DFT results

Within HISS, 2 H added to a Ga vacancy near the interface of a-SiO2 deposited on a-InGaZnO4 (2.6 Å from interface 1 on the amorphous InGaZnO4 side) (remark: one site in one model; shallow levels aren't counted; includes a wider rearrangement of the stack) is found to have a stable charge state at the VBM of amorphous InGaZnO4 of 4 e and a charge state of lowest formation energy at the conduction band minimum of amorphous InGaZnO4 of -1 e. Within DFT (r2SCAN), V_O with 2 N substituting for 2 adjacent O, near the amorphous Al2O3/amorphous InGaZnO4 interface (1.5 Å from interface 1 on the amorphous InGaZnO4 side) (remark: one site in one model; shallow levels aren't counted) is found to have a stable charge state at the VBM of amorphous InGaZnO4 of 3 e and a charge state of lowest formation energy at the conduction band minimum of amorphous InGaZnO4 of 0.00 e.